DFT results

Compound  Space group  Case  Functional  Remark  Lowest zone-center optical phonon frequency (negative if imaginary) [cm-1]
Nb2Fe  P-3m1  on the lattice of Nb2Ru  DFT-HSE06  doubtful  116.3